Computed values

With PBEsol, we obtain for the (001) surface of Sc2SiSe (space group Cmcm) (5.6 Å film) an E_vac − EF of 3.5 eV.

With GAM, we obtain for the point defect V_Ac^{0} in AcO3Sc (space group R-3c, rhombohedral) (40-atom cell, from the pure elements) (remark: doubtful: it includes the strain energy of another functional's geometry) an energy of formation of 10.6 eV.

With PBEsol+DMFT, we obtain for AgAuInPd2 (space group Cm, monoclinic) a theoretical electronic band gap of 0.0 eV.

With PBEsol, we obtain for wolframite-type NiO4W(110) surface (10.6 Å film) (remark: not the ground state) an ionization potential of 7.2 eV.